Within optB88-vdW//rev-vdW-DF2, the reaction Ru(acac)2(CO)2* → Ru(acac)(CO)2* + acac* on Ru(0001) (acac: acetylacetonate) (remark: this method puts whole depositions too far uphill) is found to have an energy of reaction with all species adsorbed separately of -1.52 eV.

Within rev-vdW-DF2, H2O* → OH* + H* on Mo(110) precovered with 15.2 O/nm² (in-plane cell area 1.12 nm²) (remark: not checked against measurements; the surface itself rearranges) is found to have an energy of reaction with all species adsorbed separately of 0.92 eV.